With DFT (r2SCAN), we obtain for trigonal VCo3Be2 [P-3m1] a K_0 of 197 GPa.
With DFT (r2SCAN), we obtain for trigonal Na3Li2Fe3Zr2Ti2O15 [P3] a K_0 of 108 GPa.
With r2SCAN+rVV10, we obtain for tetragonal MgAl2Se4 [P-42m] a K_0 of 46 GPa.
Calculations on Ca2Sn [P-62m] with DFT (r2SCAN) yield a K_0 of 36 GPa.
Calculations on tetragonal Nb2V4InSn [P4/mmm] with DFT (PBEsol) yield a K_0 of 155 GPa.
With DFT (r2SCAN), we obtain for LiTaO3 [Pnma] a K_0 of 88 GPa. In the lab, LiTaO3 (R3c) shows a bulk modulus of 124.6 GPa (single crystal, 298 K, constant E, Reuss value from measured single-crystal elastic constants).
Calculations on orthorhombic Pd3B [Pnma] with DFT (r2SCAN) yield a K_0 of 192 GPa.
With DFT (r2SCAN), we obtain for rhombohedral PdVSe4 [R-3m] a K_0 of 25 GPa.
Calculations on vacancy-ordered double perovskite Rb2ZrI6 [Fm-3m] with r2SCAN+rVV10 yield a K_0 of 14 GPa.
With DFT (r2SCAN), we obtain for spinel manganese thiochromite [Fd-3m] a K_0 of 88 GPa.
Calculations on monoclinic Li8Mn3Ti4O15 [Cm] with r2SCAN+U yield a K_0 of 110 GPa.
Calculations on LiOH·H2O [C2/m] with r2SCAN+rVV10 yield a K_0 of 39 GPa.